Computed values

formula & symmetry & theory & direct absorption onset at α = 1 μm⁻¹ [eV] & computed E$_{onset}$ − E$_{g}$ [eV] & direct absorption onset at α = 10 μm⁻¹ [eV] & optical absorption coefficient for vertical transitions at a wavelength of 589 nm [per μm] & limiting efficiency of a 0.5-micrometre-thick solar cell based on the direct absorption spectrum [%] \\
\hline
α-AlLiSiO$_{4}$ & R3 & r2SCAN shifted to the HSE06 gap & 7.61 & 0.58 & 8.47 & 0.00 & 0.0 \\